Simulation summary

O1-cobalt(IV) oxide (P-3m1) by vdW-DF-cx => density of states within about 0.2 eV of the Fermi level 0.966 states/eV per atom, mean Fermi velocity 1.600 10⁵ m/s, spin polarisation near the Fermi level -29.96 %, largest spin moment on one atom 0.397 μB
(010) CuIn2 surface (C2/m), 5.2 Å thin film by DFT (PBEsol) (remark: doubtful) => density of states within about 0.2 eV of the Fermi level 0.555 states/eV per atom
(100) LaNiSi surface (I41md), 10.5 Å thin film by DFT (PBE) => density of states within about 0.2 eV of the Fermi level 0.782 states/eV per atom
(101) ditantalum silicide surface (I4/mcm), 3.9 Å thin film by DFT (PBE) => density of states within about 0.2 eV of the Fermi level 0.873 states/eV per atom